First-principles data

With HSE06 on r²SCAN geometries, we obtain for an H atom (neighbours Ga at 1.65 Å (which has 4 O), Zn at 1.75 Å (3 O); nearest O at 2.80 and 2.82 Å) at an O vacancy holding one H (charge 0; as H on metal; the missing O was bonded to 1 In, 1 Ga and 1 Zn; nearest metals Ga at 1.7 Å, Zn at 1.9 Å, Zn at 2.9 Å, In at 3.1 Å and In at 3.6 Å) in low-density non-crystalline InGaZnO4 (mass density 5.24 g/cm³) (remark: not checked against measurements; a learned potential made the glass; it may ionize in a larger cell) a ¹H Fermi contact hyperfine coupling of 6.9 MHz, a ¹H hyperfine interaction along the principal axis of weakest coupling of 6.0 MHz, a ¹H hyperfine interaction along the principal axis of second-strongest coupling of 6.5 MHz and a principal hyperfine parameter Aii of ¹H (largest in magnitude) of 8.3 MHz.
Calculations on the reaction O-H* + Si(OMe)4 → O-Si(OMe)3* + MeOH (first ligand exchange) on amorphous SiO2 with a surface OH concentration of 4.1 per nm² (1.45 nm² cell) with r²SCAN+rVV10 (remark: one patch of a glass that a learned potential made) yield a product-state bond length of the newly formed Si–O bond of 1.64 angstrom and a product-state bond length of the newly formed H–O bond of 0.96 angstrom.
Calculations on Pca2_1 HfO2:(Al,Y) with 6.25% Al and 6.25% Y on the cation sublattice and 3.12% charge-compensating V_O on the O sublattice (stress-free, one quasi-random Hf28Al2Y2O62 cell, single domain, axis 1 the long one and 3 along the polarization as counted from fluorite) with r²SCAN+rVV10 (remark: the polar phase is strongly distorted) yield a clamped-ion term e33^(0) of 0.36 C/m2, an e33 (internal-strain contribution) of -1.03 C/m2 and a clamped-ion elastic modulus C33 of 466 GPa.
With r²SCAN+rVV10, we obtain for an unsupported 3-cation-layer (110) slab cleaved from ferroelectric o-HfO2 (Pca21) (polar axis c, bare) (remark: not checked against measurements; it may have no barrier to the lower form; only metastable) an average nearest-neighbour bond length in cation plane 1 counted inwards from the surface (mean of upper and lower faces) of 2.046 angstrom and an average nearest-neighbour bond length in cation plane 2 counted inwards from the surface (mean of upper and lower faces) of 2.133 angstrom.
With r²SCAN + Landauer transport, we obtain for Al substituting for Ti at the (011) twin boundary in C54 TiSi2 (3.53 solute atoms per nm², with a the shortest axis and c the longest) (remark: this method missed its lab check on pure metals' clean boundaries; may not be converged) an additional specific resistance due to the solute of 1.16 fΩ m², a specific resistance of 1.98 fΩ m², a mean electron reflectance of 54.8 % and an area-normalized Landauer conductance of 0.2763 ×10¹⁵ S/m².
With harmonic transition-state theory on r²SCAN+rVV10//rev-vdW-DF2, we obtain for the reaction Ru(acac)2(CO)2* → Ru(acac)2(CO)* + CO* on Ru(0001) precovered with 1.3 acac per nm² (1.59 nm² cell, acac: acetylacetonate) (remark: the same calculation in rev-vdW-DF2 missed its lab check on clean surfaces' barriers; any barrier to entering the layer is left out; may be too fast, as any rise to the separated fragments isn't counted) a log10 of the reactive sticking probability at 300 °C, assuming no blocking by the layer of 0.0.
Calculations on a single Ir adatom on Ir(111) with Pb in a quarter of its top layer with r²SCAN+rVV10 (remark: this method missed its lab check on metal adatoms; a lower site may have been missed; the adatom is metastable, as it's lower once it enters or rearranges the surface; the added element's arrangement is assumed) yield an E_ads (vs. isolated atom, negative = bound) of -5.302 eV.
With ωB97M(2) with measured sublimation enthalpies and rev-vdW-DF2's formation energy of the solid, we obtain for the reaction Rh(acac)3(g) + 5 AlH(CH3)2(g) → RhAl(s) + 4 AlH2(CH3)(g) + 3 CH2CCHCCH(g) + 3 HCHO(g) + 3 CO(g) + 9 H2(g) (acac: acetylacetonate) (remark: the same calculation in ωB97M-V missed its lab check) a ΔH(298 K) of reaction of 19.17 eV.
With r²SCAN molecular dynamics, we obtain for the recoil ejection of SiBr from the surface of H/Si(111) (initially one H atop each surface Si) with 5.2 × 10¹⁴ cm⁻² of the H replaced by Br (kick along the outward normal to the group SiBr as a whole, which has 3 Si-Si bonds to the surface and whose Si lies 2.23 Å below the highest atom, 1.15 nm² cell at 0 K, one trajectory after a recoil of 16.42 eV) a SiBr height at 82.49 fs relative to its initial position of 3.56 angstrom and a SiBr height at 95.69 fs relative to its initial position of 4 angstrom.
Calculations on a vacancy of B next to interstitial H in h-BN [P63/mmc] (at the measured lattice, charge -1, C2v symmetry, local vibrational mode: the only one, mainly a stretch of N-H) with r2SCAN meta-GGA yield an anharmonic fundamental wavenumber without mode coupling of 3006 cm⁻¹, a first overtone ν02 (anharmonic) of 5740 cm⁻¹, an anharmonically corrected fundamental band position after H-to-D exchange of 2254 cm⁻¹, a hydrogen-to-deuterium ratio of anharmonic vibrational wavenumbers of 1.334 and a percentage change in wavenumber from harmonic to anharmonic of -7.6 %.
With r2SCAN meta-GGA, we obtain for interstitially incorporated Ag in amorphous TaB2 (relaxed from the largest voids, mean over sites) (remark: this method missed its lab check; a learned potential made the glass; other atoms move most in some hops; single hops understate the barrier to diffusion) a minimum single-hop barrier of 2.25 eV and a dissolution energy at the saddle point of the lowest-barrier hop, relative to bulk Ag of 5.18 eV.
With HSE06 hybrid DFT, we obtain for intralayer interstitial C in free-standing monolayer WS2 (2H phase) (remark: the same atoms are lower as another defect; such sites, shapes and spins missed their lab check) a N_↑ − N_↓ (q = 0) of 0.0 μ_B, a nearest-neighbour C–W distance in charge state 0 of 2.02 angstrom, a net atomic charge of C from Bader analysis, charge state 0 of -0.74 e, a N_↑ − N_↓ (q = -2) of 0.0 μ_B, a nearest-neighbour C–S distance in charge state -2 of 1.72 angstrom and a net atomic charge of C from Bader analysis, charge state -2 of -0.80 e.
Calculations on an In atom (bonded to 5 O at 2.06 to 2.22 Å) in amorphous InGaZnO_x (In/Ga/Zn molar ratio 5/1/6) (defect-free, quenched sample 3) with LAK on r²SCAN geometries (remark: such values missed their lab check, which had only other elements; a learned potential made the glass) yield a ¹¹⁵In NQCC (C_Q) of 116 MHz.
With CCSD(T)//ωB97X-D3(BJ), we obtain for the gas-phase dissociative ionization e⁻ + SnH2Et2 → SnH2Et⁺ + C2H5 + 2 e⁻ (remark: not checked against measurements) a thermochemical onset at 0 K of 9.81 eV.
Calculations on Ge on Al's site in α-Al2O3 [R-3c] (with the pure elements as reservoirs) with rev-vdW-DF2 with HSE06 band edges (remark: not checked against measurements) yield a defect formation energy with EF halfway between the VBM and CBM of 5.03 eV and a ground-state defect charge for EF − EV = Eg/2 of 1 e.
Calculations on an unsupported 8-cation-layer (011) slab cleaved from ferroelectric o-ZrO2 (Pca21) (polar axis c, with 3 NH3 taken up on each face per 38 Å² cell) with r²SCAN+rVV10 (remark: not checked against measurements; it may have no barrier to the lower form; only metastable) yield a mean Bader partial charge on oxygen atoms bridging 3 cations at the face toward which the polarization points of -1.32 e, a d_avg(OH–cation) for 1-coordinate OH at the positive polar surface of 2.06 angstrom and a mean Bader charge of OH ligands bound to 1 cation on the face at the positive end of the polarization of -0.72 e.